Simulation summary

Q: What does r2SCAN+rVV10 give for Cs3ScAs2 (Ibam, no. 72)?
A: The electron effective mass along a is 0.45 m_e, the electron effective mass along the b axis is 0.55 m_e and the electron m* (∥ c) is 0.71 m_e.